Simulation summary

When the Fe interstitial in baddeleyite-type HfO$_2$ (charge +2, spin 2, about Ci symmetry, nucleus: Hf with 7 O at 2.04 to 2.24 Å and 1 Fe at 2.54 Å, 2.54 Å from the atom with the most spin, mean of 2 alike) is calculated with r2SCAN on HSE06 geometries (remark: hardly checked against measurements for such a metal; the isotropic part lacks core polarization), the ¹⁷⁷Hf Fermi contact hyperfine interaction is -4.30 MHz and the ¹⁷⁷Hf anisotropic hyperfine parameter b (A∥ = a + 2b) is -0.28 MHz.